- InGaZnO4 (P2/m), Mg on Zn's site next to N on O's site, with its cations ordered, on the O site with 2 Ga + 2 Zn neighbours at a mean 1.99 Å, net spin 1 μB at charge +2 and 0 μB at charge +1, in a metastable form at charge +1: DD-r²SCAN (remark: one charge is never the lowest (negative U); the pair isn't bound at some charges) (2+/+) CTL above the VBM 2.07 eV, (2+/+) CTL below the CBM 2.01 eV
- beta-silicon nitride, C–Mg defect pair (CSi–MgSi), energetically preferred configuration in each charge state: DFT (r2SCAN) (remark: not checked against measurements) (0/-) CTL above the VBM 1.12 eV, rate of change with pressure of ET − EV for the (0/-1) level 17 meV/GPa, pressure coefficient of the depth of the (0/-1) charge transition level below the conduction band edge -2 meV/GPa
- Aurivillius-phase SBT (Cmc21), Hf-on-Sr substitution (HfSr): DD-RSH-CAM + a hydrogenic model with r²SCAN's band mass (remark: spin-orbit coupling matters here, and is left out; less sure for a partly filled d or f shell) (2+/+) CTL above the VBM 4.43 eV, (2+/+) CTL below the CBM 0.00 eV, (+/0) CTL above the VBM 4.43 eV, (+/0) CTL below the CBM 0.00 eV
- ordered Mg0.5Zn0.5Se (P-4m2), Ta-on-Mg substitution (TaMg), ordered phase of the alloy: G0W0@r²SCAN + r²SCAN+rVV10 relaxation energies (remark: spin-orbit coupling matters here, and is left out; less sure for a partly filled d or f shell; an unsure finite-size correction; the host's gap may be too narrow; not converged with the cell's size; not checked against measurements) (3+/2+) CTL above the VBM 0.99 eV
- ordered Hf0.5Zr0.5O2 (Pc), Rh-on-Hf substitution (RhHf), spin-polarized, total moment 0 μB at charge state -3 and 1 μB at charge state -4, not the lowest-energy structure but a metastable one at charge state -3: HISS (remark: it has rearranged away from the named sites; one charge is never the lowest (negative U); this method missed its lab check) (3-/4-) CTL above the VBM 5.50 eV, (3-/4-) CTL below the CBM 0.99 eV
- monoclinic hafnia (P21/c), oxygen divacancy (VO–VO), first O site 4-coordinate by Hf, mean 2.20 Å, second O site 4-coordinate by Hf, mean 2.20 Å, spin-only moments 0 μB (charge 0) and 1 μB (charge -1), charge 0 in a higher-lying local minimum: DD-r²SCAN (0/-) CTL above the VBM 5.35 eV, (0/-) CTL below the CBM 1.23 eV
- luzonite Ga3AlAs4 (P-43m), Mg on Al's site, an ordered alloy: r²SCAN with HSE06 band edges + a hydrogenic model with r²SCAN's band mass (remark: this method missed its lab check) (0/-) CTL above the VBM 0.04 eV, (0/-) CTL below the CBM 1.63 eV
- cubic gallium(III) arsenide, Cu–Se defect pair (CuGa–SeAs), energetically preferred configuration in each charge state: DD-r²SCAN (0/-) CTL above the VBM 0.31 eV, rate of change with pressure of ET − EV for the (0/-1) level -2 meV/GPa, pressure coefficient of the depth of the (0/-1) charge transition level below the conduction band edge 116 meV/GPa
- Al7BN8 (Cm), K-on-B substitution (KB), ordered phase of the alloy: hybrid DFT (HSE06) (remark: not converged with the cell's size; the host's gap may be too narrow) (-/2-) CTL above the VBM 1.41 eV, (-/2-) CTL below the CBM 3.64 eV
- sinoite (disilicon dinitride oxide), O-on-N antisite defect (ON), spin-polarized, total moment 0 μB at charge state -1 and 1 μB at charge state -2, not the lowest-energy structure but a metastable one at charge state -1: DFT (r2SCAN) (remark: one charge is never the lowest (negative U); this method missed its lab check) (-/2-) CTL above the VBM 5.21 eV, (-/2-) CTL below the CBM 0.42 eV
- interstitial Co in amorphous Zr2Al2O7, averaged over cells with only the lowest-energy site of each counted: DFT (r2SCAN) (remark: not checked against measurements; a learned potential made the glass) (3+/2+) CTL above the VBM 0.88 eV, (2+/+) CTL above the VBM 2.43 eV
- monoclinic arsenic selenide (P21/c), interstitial Cr atom (Cr_i): r²SCAN+rVV10 with HSE06 band edges (remark: a lower state may be missing; less sure for a partly filled d or f shell) (2+/+) CTL above the VBM 1.12 eV, (2+/+) CTL below the CBM 0.87 eV, (+/-) CTL above the VBM 1.38 eV, (+/-) CTL below the CBM 0.62 eV